First-principles data

α-cristobalite SiO2(101) with 4.9 single silanols per nm², band of the umbrella of CH3 bonded to Si (3 modes per cell) at the reacting site before the step O-SiMe3* + SiH2Cl2 → O-SiH2Cl* + SiMe3Cl (earlier: SiMe3(NMe2) binds at O-H and loses NMe2 as HNMe2), 1.6 nm² cell by r²SCAN+rVV10 (remark: such values missed their lab check in r2SCAN+rVV10) => harmonic wave number of the lowest-energy mode in the band 1268 cm-1, position of the band's highest-lying mode in the harmonic approximation 1279 cm-1
β-Si3N4(0001) with 6.0 F and 6.0 NH per nm², band of the antisymmetric Si-N stretch of NH bonded to two Si (mixed with the bend of NH bonded to two Si; Si-F stretch of F bonded to Si; 9 modes per cell), cell covering 1.5 square nanometres by r²SCAN+rVV10 (remark: such values missed their lab check in r2SCAN+rVV10) => harmonic wave number of the lowest-energy mode in the band 956 cm-1, position of the band's highest-lying mode in the harmonic approximation 973 cm-1, band position in the harmonic approximation with the electric vector perpendicular to the surface 956 cm-1, harmonic IR band position for light polarized parallel to the surface 962 cm-1